r²SCAN+U gives tetragonal iron(II) aluminate (I4$_{1}$/amd) a mass-specific isochoric heat capacity at 298 K of 0.690 kJ/(kg K).
r²SCAN+rVV10 predicts that rhombohedral AsCaSeY (R3m) has a mass-specific isochoric heat capacity at 298 K of 0.336 kJ/(kg K).
r2SCAN predicts that rhombohedral Ba$_{4}$Nb$_{2}$O$_{12}$Te (R3m) has a mass-specific isochoric heat capacity at 298 K of 0.360 kJ/(kg K).
r²SCAN+U+rVV10 gives (VO)2F4·3H2O (C2/c) a mass-specific isochoric heat capacity at 298 K of 0.950 kJ/(kg K).
r2SCAN predicts that triclinic Al$_{2}$FeSSe$_{3}$ (P1) has a mass-specific isochoric heat capacity at 298 K of 0.414 kJ/(kg K).
r²SCAN+rVV10 predicts that rhombohedral ordered Mg$_{0.8}$Zn$_{0.2}$Se (R3m) has a mass-specific isochoric heat capacity at 298 K of 0.412 kJ/(kg K).
r²SCAN+rVV10 predicts that orthorhombic magnesium telluride (Pmmn) has a mass-specific isochoric heat capacity at 298 K of 0.309 kJ/(kg K).
r2SCAN gives β-iron tetraphosphide (C2/c) a mass-specific isochoric heat capacity at 298 K of 0.551 kJ/(kg K).